* CaNi12B6 (R-3m), (10-11) surface, ending in Ca over 2 Ni: DFT-r2SCAN work function Φ 3.26 eV
* RhLaC2(100) (P41), Rh2C3 termination above La2C: DFT-r2SCAN work function Φ 3.95 eV